First-principles data

Task: estimate the MACE-MPA-0+D3(BJ) (machine-learned potential) result for HfPt3S8 (P-3m1) (under biaxial strain of +3% in the (0001) plane).
Answer: cell volume per atom 19 Å³ per atom

Q: What does LDA give for Ti2B (R-3m)?
A: The cell volume per atom is 13 Å³ per atom.

Task: estimate the r2SCAN result for Ag3TaS3Te (R3m) (remark: without LO-TO splitting).
Answer: highest phonon wavenumber at q = 0 (without LO–TO splitting) 400 cm⁻¹

Q: What does r2SCAN give for ZnNi2AuN (P4/mmm)?
A: The cell volume per atom is 12 Å³ per atom.

Task: estimate the CAM-B3LYP result for In5Al2Sb7 (R3m).
Answer: theoretical band-gap energy 2.8 eV

Task: estimate the vdW-DF3-opt2 result for Mg2Be4S3Se3 (P3m1).
Answer: m_e* 0.63 mₑ

Task: estimate the HSEsol result for Ga4AlPAs4 (R3m) (under biaxial strain of -2.25% in the (0001) plane).
Answer: theoretical smallest direct gap 1.673 eV

Q: What does PBEsol give for ScNiMg (P-62m)?
A: The bulk modulus B_0 is 84 GPa.

Q: What does PBEsol give for Cs2PbZn2Se3S (Cm)?
A: The S-wave velocity of the polycrystalline material is 1.702 km s⁻¹ and the θ_D from the mean sound velocity is 183.1 K.

Task: estimate the PET-OMat-S (machine-learned potential) result for TiSi4C5 (P3m1).
Answer: formation energy per atom -0.2 eV/atom

Q: What does r2SCAN+rVV10 give for Cu2InCoSe4 (I-42m)?
A: The mean density of states in a window of roughly ±0.2 eV centred on E_F is 0.456 states/eV per atom, the spin polarization around the Fermi energy is 44.21 % and the largest atomic spin magnetic moment is 2.209 Bohr magnetons.

Task: estimate the HSE06 result for L12 Ni3Co.
Answer: cell volume per atom 11 Å³ per atom

Task: estimate the PET-OMat-S (machine-learned potential) result for AlGeP (P3m1).
Answer: formation energy per atom -0.4 eV/atom

Q: What does PBEsol give for Y4HfZrN6 (C2/m)?
A: The longitudinal wave speed c_L in a polycrystal is 7.369 km s⁻¹, the S-wave velocity of the polycrystalline material is 4.491 km s⁻¹ and the θ_D from the mean sound velocity is 624.7 K.

Q: What does r2SCAN+SOC give for NbRuAl (Cmcm)?
A: The theoretical band-gap energy is 0.0 eV.

Task: estimate the LAK result for AlTe (I4/mcm) (remark: doubtful: it includes the strain energy of another functional's geometry).
Answer: formation energy per atom 0.0 eV/atom